Q: What does r²SCAN+rVV10 give for one Mn atom on free-standing graphene with a single C vacancy, at 2% biaxial tension (remark: not checked against measurements)?
A: The barrier to pass through the sheet from where it lands is 2.12 eV.

Q: What does ωB97M-V//ωB97X-D3(BJ) give for gaseous RuH(CO)3⁺ (cation of: tricarbonylhydridoruthenium)?
A: The ground-state spin multiplicity is 1.

Task: estimate the CCSD(T)//ωB97X-D3(BJ) result for the gas-phase ion-pair formation e⁻ + AlMe(OH) → AlMe⁺ + OH⁻ + e⁻ (remark: not checked against measurements).
Answer: thermochemical threshold energy at 0 K 10.02 eV

Task: estimate the HSE06 on r²SCAN geometries result for a Ga atom (bonded to 4 O; 3.39 Å from the defect) at interstitial H (charge -1; as a hydroxyl; nearest metals Ga at 2.4 Å, Zn at 2.6 Å, In at 2.8 Å, Zn at 3.3 Å and Zn at 3.4 Å) in low-density amorphous structure of InGaZnO4 at 4.75 grams per cubic centimetre (remark: such values missed their lab check; a learned potential made the glass; metals trap two of the electrons, and in HSE06 such forms are almost never as stable as charge +1; includes a lasting rearrangement of the glass).
Answer: quadrupole coupling C_Q of ⁷¹Ga 17.6 MHz

Q: What does HSE06 (relaxed in HSE06) give for an interstitial O2 molecule in amorphous In-Ga-Zn oxide (In:Ga:Zn = 2:1:1) (at a void-edge site hosting molecular O2 (S = 1) at q = 0, one O coordinated to Zn at 2.49 Å and the other to no metal) (remark: a learned potential made the glass; not checked against measurements, and a related check on crystals missed; one site in one model)?
A: The transition level below conduction band (0/-1) is 0.44 eV.

Task: estimate the DFT (r2SCAN) result for vacancy-assisted Nb migration in Al3Sc (space group Pm-3m, cubic) (on the Al sublattice, in a pair with one Al vacancy).
Answer: Bader charge of Nb (in the lowest state) -0.40 e, magnetic moment of Nb (in the lowest state) 0.0 μB, relaxation volume (in the lowest state) 6.6 Å³, shortest Nb-Al distance (in the lowest state) 2.82 Å and shortest Nb-Sc distance (in the lowest state) 2.92 Å

Task: estimate the r²SCAN+rVV10//rev-vdW-DF2 result for the reaction Ti(N(CH3)2)4* + H* → Ti(N(CH3)2)3* + HN(CH3)2* on Si-terminated TiSi(210) (axes b < c < a) (remark: the same calculation in rev-vdW-DF2 missed its lab check).
Answer: activation barrier from the separately adsorbed reactants 0.75 eV

Task: estimate the ωB97M-V//ωB97X-D3(BJ) result for the gas-phase dissociative electron attachment e⁻ + thd → (CH3)3CCCHC(O)C(CH3)3⁻ + O (parent molecule: the neutral radical of the 2,2,6,6-tetramethyl-3,5-heptanedionato ligand) (remark: not checked against measurements).
Answer: thermochemical threshold energy at 0 K 3.86 eV

Q: What does r²SCAN-D4/SMD//B3LYP-D4 give for the aqueous reaction Si(NH2)2F-NHSiH3 + F⁻ (Si–N cleavage, SiN_x cluster model) (no further explicit waters, etchant at 1 mol/L, associative path) (remark: this method missed its lab check; with so few waters the separated reactants lie too high, so the etchant seems too reactive; ωB97M-V's Si-N barriers are far below those from measured etch rates)?
A: The Gibbs energy barrier at 25 °C (largest rise from the reactants or any minimum reached first) is 121.1 kJ/mol and the log10 of the Eyring rate per bond in s⁻¹ (25 °C, 1 mol/L of etchant) is -8.4.

Task: estimate the rev-vdW-DF2 result for the band of the antisymmetric C-H stretch of CH3 bonded to C (2 modes per cell) at the reacting site after the step EtSH → SEt* + H* (EtSH dissociates at a bond to H) on clean (0001) surface of ruthenium (1.0 nm² surface cell) (remark: not checked against measurements; the product may have lower forms).
Answer: infrared intensity (per cell, field normal to the surface) 5.1 km/mol

Q: What does hybrid DFT (HSE06) give for the (-311) twin interface in beta-Ga2O3 (remark: from thin grains and few k-points, so it can be tenths of an eV off; the two grains' band edges are offset, which narrows the gap)?
A: The calculated band gap is 3.74 eV, the highest occupied level relative to the bulk valence band maximum is 0.29 eV and the lowest empty level relative to the bulk conduction band minimum is -0.06 eV.

Q: What does r²SCAN+rVV10 give for PF5 adsorbate on a hydroxylated α-Al2O3(0001) surface with a bridging OH coverage of 15.3 per nm² (coverage 0.73 per nm², reacted: split into POHF4 (with OH from the surface, unbound) and F (on Al), 1 P-F bond opened) (remark: not checked against measurements; other products may be lower)?
A: The reactive adsorption energy from the gas (negative if exothermic) is -1.75 eV.